r2SCAN predicts that tetragonal AlGa4Ba4 (P42/n, #86) has an electrons per atom (filled shells, Al 3p) of 2.4 and a band centre from the Fermi level (filled shells, Al 3p) of -2.72 eV.
r2SCAN predicts that the 193Ir Mössbauer spectrum of TiIrP (Pnma) has an isomer shift against Ir metal (Ir) of -0.40 mm/s.
r2SCAN predicts that MgPd12Ga3 (P4/mmm) has a resistivity times mean free path along worst axis of 13.2 ×10⁻¹⁶ Ω m².
r2SCAN predicts that tetragonal Pd2BaGe2 (P4/nmm, #129) has a resistivity times mean free path along worst axis of 50.8 ×10⁻¹⁶ Ω m².
r2SCAN gives CuAl7 (Fm-3m) an interband ε2 (0.5 eV) of 460, an interband ε2 (0.75 eV) of 132, an interband ε2 (1 eV) of 67, an interband ε2 (1.25 eV) of 38, an interband ε2 (1.5 eV) of 28 and an interband ε2 (2 eV) of 31.
r2SCAN gives rhombohedral Ir2RhRuLa6 (R3, #146) a states at the Fermi level per eV per atom of its element (La 5d) of 0.47, a states at the Fermi level per eV per atom of its element (La 4f) of 0.049, a states at the Fermi level per eV per atom of its element (Ru 4d) of 0.25, a states at the Fermi level per eV per atom of its element (Rh 4d) of 0.15 and a states at the Fermi level per eV per atom of its element (Ir 5d) of 0.13.
r2SCAN predicts that La2Pt6Si (C2/m) has an interband ε2 (3 eV) of 14 and an interband ε2 (5 eV) of 9.4.
r2SCAN predicts that tetragonal AgPd3Ti8 (P4/mmm, #123) has a bulk modulus of 142 GPa.